1. amorphous HfO2 with 6.7 OH per nm², reaction aniline → aniline* (which only swaps a proton with the surface), 1.19 nm² cell: r2SCAN+rVV10 (remark: one patch of a glass that a learned potential made; other bonds change too; the step only swaps a proton, and leaves the molecule whole) length of the new H-O bond in the product 0.96 Å, length of the new N-Hf bond in the product 2.46 Å
2. amorphous SiO2 with Si-bound CH3 groups at an areal density of 4.1 nm⁻², reaction aniline → NHPh* + H* (by N-H scission, opening one of the surface's Si-O bonds), simulation cell cross-section 1.45 nm²: r2SCAN+rVV10 (remark: may include the release of crowding strain; one patch of a glass that a learned potential made; the slab may have a lower form) length of the new H-O bond in the product 0.97 Å, length of the new N-Si bond in the product 1.70 Å
3. pristine (110) surface of RuO2, reaction aniline → C6H6N* + H* (by C-H scission), simulation cell cross-section 1.18 nm²: r2SCAN+rVV10 (remark: r2SCAN+rVV10's magnetism here may be an artefact) length of the new H-O bond in the product 0.97 Å
4. amorphous WO3 with an OH density of 4.1 nm⁻², as a model of native W oxide, reaction Mo(C6H6)2 → C12H11Mo* + H* (by C-H scission), simulation cell cross-section 1.46 nm²: r2SCAN+rVV10 (remark: one patch of a glass that a learned potential made; the path was followed in a higher electronic state) length of the new H-O bond in the product 0.97 Å, length of the new C-W bond in the product 2.24 Å